Calculated properties

r2SCAN meta-GGA gives Hg2LuLi in Fm-3m, cubic a net magnetic moment μ of 0.00 Bohr magnetons per atom.
HSE06 hybrid DFT predicts that Be2MgN2 in P-3m1, trigonal has a net magnetic moment μ of 0.00 Bohr magnetons per atom.
r2SCAN meta-GGA gives hexagonal InNi2 a net magnetic moment μ of 0.00 Bohr magnetons per atom.
GGA-PBE predicts that LuSeCl in P21/m, monoclinic has a net magnetic moment μ of 0.00 Bohr magnetons per atom.
r2SCAN+rVV10 gives Zn2BO4H in P21, monoclinic a net magnetic moment μ of 0.00 Bohr magnetons per atom.
r2SCAN+rVV10 predicts that AgTmS2 in Pmma, orthorhombic (remark: 4f moments left out) has a net magnetic moment μ of 0.00 Bohr magnetons per atom.
r2SCAN meta-GGA gives AlZnNi2 in Fm-3m, cubic a net magnetic moment μ of 0.00 Bohr magnetons per atom.
r2SCAN meta-GGA gives TaSi2P4 in R3m, rhombohedral a net magnetic moment μ of 0.05 Bohr magnetons per atom.
r2SCAN+rVV10 predicts that Zr2NI2 in P-3m1, trigonal has a net magnetic moment μ of 0.00 Bohr magnetons per atom.
r2SCAN meta-GGA gives CaNaBN2 in I4mm, tetragonal a net magnetic moment μ of 0.00 Bohr magnetons per atom.
r2SCAN meta-GGA predicts that aluminum vanadate (AlVO4) in Fd-3m, cubic has a net magnetic moment μ of 0.00 Bohr magnetons per atom.
r2SCAN meta-GGA gives boron arsenate (BAsO4) in P-43n, cubic a net magnetic moment μ of 0.00 Bohr magnetons per atom.
r2SCAN meta-GGA predicts that Sc3Ga5O12 in Pm has a net magnetic moment μ of 0.00 Bohr magnetons per atom.
r2SCAN+rVV10 predicts that BiTlCs2I6 in R-3, rhombohedral has a net magnetic moment μ of 0.00 Bohr magnetons per atom.
r2SCAN+rVV10 predicts that AlBaGe in P-6m2, hexagonal has a net magnetic moment μ of 0.00 Bohr magnetons per atom.
r2SCAN meta-GGA gives RaPd2Ge in Pmmn a net magnetic moment μ of 0.00 Bohr magnetons per atom.